Calculated properties

| formula | system | functional | remark | adsorption energy (negative if bound) [eV] |
|---|---|---|---|---|
| TMA on Si(111) terminated by one F per top-layer Si atom | adsorbed without dissociation, 0.87/nm² | CCSD(T)-corrected RPA+rSE//r²SCAN+rVV10 | not checked against measurements; an idealized termination; counts from the monomer, though the vapour can be largely dimers | -0.35 |